Simulation summary

PET-OMat-S (machine-learned potential) gives YCu3P2 (P-3m1) (remark: without LO-TO splitting) a highest zone-center phonon frequency of 285 cm⁻¹.